| crystal | symmetry | method | result |
|---|---|---|---|
| copper molybdate-III | - | r²SCAN | effective electron mass at 25° to the a* axis 2.3 m_e; effective electron mass at 34° to the b* axis 5.1 m_e; electron effective mass me* at 33° from c 23 m_e |
| Li5Ni5Sn2O12 | C2 | r2SCAN+U | electron effective mass along b 2.1 m_e; electron effective mass me* at 13° from a 30 m_e |